First-principles data

compound & space group & functional & density of states within about 0.4 eV of the Fermi level [states/eV per atom] \\
\hline
NbSnS$_{3}$Se & P3m1 & r2SCAN+rVV10 & 0.334 \\